Compound  Case  Theory  Remark  Stable charge state across the a-InGaZnO4 band gap [e]
O vacancy near the amorphous SiO2/amorphous InGaZnO4 interface  site with 1 In, 1 Si and 1 Zn neighbors in amorphous SiO2, 0.3 Å away from interface 1  HSE  one site in one model; shallow levels aren't counted; a nearby site is lower; a lower state of another sort isn't counted  2
O vacancy near the amorphous Al2O3/amorphous InGaZnO4 interface  in the amorphous Al2O3, 1.2 Å away from interface 1  HSE  one site in one model; shallow levels aren't counted; includes a wider rearrangement of the stack; a lower structure may be missing  2